DFT results

When Al1 Bi1 In2 Se6 (space group C2/c) is calculated with r²SCAN+rVV10, the average Bader volume of Bi is 25.3 Å^3, the average Bader volume of In is 19.9 Å^3, the average Bader volume of Al is 6.9 Å^3 and the average Bader volume of Se is 36.1 Å^3.

We ran r²SCAN on N2 Sc1 V1 (space group P63/mmc) and found that its average Bader volume of Sc is 8.1 Å^3, its average Bader volume of V is 8.4 Å^3 and its average Bader volume of N is 11.1 Å^3.

When Ca10(PO4)6Te (space group P-3) is calculated with r²SCAN, the average Bader volume of Ca is 12.2 Å^3, the average Bader volume of P is 2.7 Å^3, the average Bader volume of O is 15.0 Å^3 and the average Bader volume of Te is 44.4 Å^3.

We ran r²SCAN+U on RbYMnWO6 (space group P21) and found that its average Bader volume of Rb is 24.6 Å^3, its average Bader volume of Y is 12.0 Å^3, its average Bader volume of Mn is 12.4 Å^3, its average Bader volume of W is 8.8 Å^3 and its average Bader volume of O is 14.0 Å^3.

When Pd1 Pt1 Sr2 (space group P4/mmm) is calculated with r²SCAN, the average Bader volume of Sr is 18.3 Å^3, the average Bader volume of Pd is 31.1 Å^3 and the average Bader volume of Pt is 32.1 Å^3.

When Ni8 P2 Si1 (space group Immm) is calculated with r²SCAN, the average Bader volume of Ni is 10.2 Å^3, the average Bader volume of Si is 10.6 Å^3 and the average Bader volume of P is 12.5 Å^3.

We ran r²SCAN on Mo1 Nb2 O8 (space group P1) and found that its average Bader volume of Nb is 9.5 Å^3, its average Bader volume of Mo is 9.0 Å^3 and its average Bader volume of O is 15.2 Å^3.

We ran r²SCAN on Ge4 Nb3 Ti3 (space group Amm2) and found that its average Bader volume of Ti is 11.0 Å^3, its average Bader volume of Nb is 17.4 Å^3 and its average Bader volume of Ge is 19.5 Å^3.

When Ag4 La2 Zn5 (space group Fmmm) is calculated with r²SCAN, the average Bader volume of La is 23.8 Å^3, the average Bader volume of Ag is 21.6 Å^3 and the average Bader volume of Zn is 17.8 Å^3.

When Al1 As1 Pd6 Sr2 (space group R-3m) is calculated with r²SCAN, the average Bader volume of Sr is 20.4 Å^3, the average Bader volume of Pd is 24.1 Å^3, the average Bader volume of Al is 7.2 Å^3 and the average Bader volume of As is 18.3 Å^3.

We ran r²SCAN on O8 Rb1 Ru1 S2 (space group C2/m) and found that its average Bader volume of Rb is 26.3 Å^3, its average Bader volume of Ru is 11.9 Å^3, its average Bader volume of S is 3.6 Å^3 and its average Bader volume of O is 15.0 Å^3.

We ran r²SCAN on Fe2 H9 Rb3 (space group P63/mmc) and found that its average Bader volume of Rb is 28.7 Å^3, its average Bader volume of Fe is 11.4 Å^3 and its average Bader volume of H is 10.9 Å^3.

When Ga1 Mn6 N2 Ni1 (space group Fm-3m) is calculated with r²SCAN, the average Bader volume of Mn is 11.3 Å^3, the average Bader volume of Ni is 16.5 Å^3, the average Bader volume of Ga is 18.1 Å^3 and the average Bader volume of N is 9.4 Å^3.

We ran r²SCAN on Ge1 Mn2 Zn1 (space group P4/mmm) and found that its average Bader volume of Mn is 12.3 Å^3, its average Bader volume of Zn is 13.6 Å^3 and its average Bader volume of Ge is 18.1 Å^3.

When Cd1 Pd1 Pr1 (space group P-62m) is calculated with r²SCAN, the average Bader volume of Pr is 21.7 Å^3, the average Bader volume of Pd is 25.0 Å^3 and the average Bader volume of Cd is 23.1 Å^3.

We ran r²SCAN on In1 Ir1 Sn2 (space group Cmcm) and found that its average Bader volume of Ir is 23.6 Å^3, its average Bader volume of In is 20.1 Å^3 and its average Bader volume of Sn is 21.2 Å^3.